When interstitial oxygen close to the interface of o-Hf0.5Zr0.5O2(100) with amorphous Al2O3 (4.1 Å into the amorphous Al2O3 from interface 1, bonded to 3 Al at charge 0, bonded to 3 Al at charge -2) is calculated with TASK (remark: one site in one model; shallow levels aren't counted; the defect moves or rebonds away from this site), the stable charge with the Fermi level at the VBM of orthorhombic Hf0.5Zr0.5O2 is 0.00 e and the stable charge with the Fermi level at the CBM of orthorhombic Hf0.5Zr0.5O2 is -2 e.